DFT results

orthorhombic BiF3 in Cmcm, no. 63, (110) facet, 13.7 Å film by r²SCAN → calculated minimum vertical band gap 5.350 eV
tetragonal TaSrNO2 in I4cm, no. 108, substitutional S impurity at the N site (S_N), 1 in 8 by r²SCAN → lattice parameter a 5.608 angstrom, c-axis lattice parameter 8.558 angstrom, ⟨d_NN⟩ at the dopant site 2.463 angstrom, relative change in volume per atom 2.158 %